Calculated properties

molybdenite (MoS₂) (space group No. 194), point defect Fᵢ by DD-RSH-CAM (remark: a lower state may be missing; this method missed its lab check) => (-1/+1) defect level above the top of the valence band 0.32 eV, (-1/+1) defect level below the bottom of the conduction band 1.15 eV
Cu_Hf defect in a free-standing 1T-HfS₂ monolayer by r²SCAN+rVV10 (remark: an unsure charge correction; such values missed their lab check) => (+1/+2) defect level above the top of the valence band -0.52 eV, (+1/+2) defect level below the bottom of the conduction band 2.15 eV, ε(+2/+1) vs. vacuum -7.23 eV
Si, Fᵢ-Fᵢ complex, most stable geometry for each charge state by DD-r²SCAN (remark: the pair may not be bound; one charge would lose its carrier to a band) => (0/+2) defect level above the top of the valence band -0.07 eV, pressure dependence of the (+2/0) level above EV, d(ET − EV)/dP -34 meV/GPa, d(EC − ET)/dp, +2/0 level 17 meV/GPa
ordered Ge₀.₂₅Si₀.₇₅ (space group No. 115), point defect Taᵢ, ordered alloy by r²SCAN with HSE06 band edges (remark: a lower state may be missing; spin-orbit coupling matters here, and is left out; less sure for a partly filled d or f shell; this method missed its lab check) => (0/+1) defect level above the top of the valence band 0.51 eV, (0/+1) defect level below the bottom of the conduction band 0.42 eV
monoclinic ZrO₂ (space group No. 14), point defect Re_Zr, overall spin moment 0 μB when the defect charge is +3, 1 μB when it is +2 by HISS (remark: this method missed its lab check) => (+2/+3) defect level above the top of the valence band 1.65 eV, (+2/+3) defect level below the bottom of the conduction band 4.49 eV
cadmium interstitial in hydrogenated SiCN glass, 39 at.% hydrogen, ground-state site in each structural model, averaged over models by HSE06 on r²SCAN geometries (remark: not checked against measurements; the glass is a bond-switching model) => (0/+2) defect level above the top of the valence band 1.21 eV
GaN, point defect Ca_Ga, overall spin moment 1 μB when the defect charge is 0, 0 μB when it is -1 by HSE06 => (-1/0) defect level above the top of the valence band 0.49 eV, (-1/0) defect level below the bottom of the conduction band 2.72 eV; vs lab value: GaN (P63mc): defect level above the valence band 169 meV, or 0.169 eV (for Ca, acceptor, ion-implanted, approximate), defect level above the valence band 0.5 eV (for Ca, acceptor, -/0 transition, Ga site, photoluminescence)
HfSiO4 (space group I41/amd), Si on Hf's site, in its lowest form at each charge by HSE06 (remark: not checked against measurements) => (-2/-1) defect level above the top of the valence band 5.37 eV, pressure dependence of the (-1/-2) level above EV, d(ET − EV)/dP 49 meV/GPa, d(EC − ET)/dp, -1/-2 level -25 meV/GPa